Calculated properties

orthorhombic VMo3 [Immm, #71]
functional: N12
N(E) within ~0.2 eV of EF: 0.540 states/eV per atom
mean magnitude of the group velocity on the Fermi surface: 6.560 10⁵ m/s

Ta5Fe [P4/mmm], (110) surface, 4.5 Å film
functional: HISS
spin polarization around the Fermi energy: -15.90 %
largest atomic spin magnetic moment: 2.641 μ_B

U4Re7Si6 [Im-3m], Zn substituting for Si, 1 in 12
functional: r²SCAN
N(E) within ~0.4 eV of EF: 0.826 states/eV per atom

orthorhombic CaCuPtO4 [Imma, #74], Sb(Cu), site fraction 1/4
functional: r²SCAN
remark: doubtful: the moment doesn't fit the electron count, so bands are partly filled on this k-mesh
total spin magnetic moment of the cell: 1.577 μ_B
largest atomic spin magnetic moment: 0.603 μ_B